Relaxed structures from a DFT study of the gas-phase oxidative addition MoCl4 + H2S → MoH(SH)Cl4

They can include metastable forms and fragments. Learned potentials proposed many of the starting structures.

A free molecule (4 Cl, 2 H, 1 Mo and 1 S atoms, singlet), relaxed in ωB97X-D3(BJ):
8
pbc="F F F"
Mo -0.191 0.146 -0.479
Cl 1.052 -1.249 -1.754
Cl -2.241 -0.638 -0.203
Cl 0.595 2.119 0.282
Cl -0.763 1.273 -2.395
H -0.341 0.101 1.15
S 1.042 -1.097 1.068
H 0.846 -0.654 2.33

The reactants' complex (4 Cl, 2 H, 1 Mo and 1 S atoms, triplet), relaxed in ωB97X-D3(BJ):
8
pbc="F F F"
Mo -0.296 -0.33 -0.767
Cl 1.831 -0.401 -1.497
Cl -0.874 -1.73 0.894
Cl -1.218 -1.523 -2.458
Cl -1.527 1.535 -1.033
S 0.8 1.127 1.101
H 1.486 0.178 1.762
H -0.202 1.144 1.998
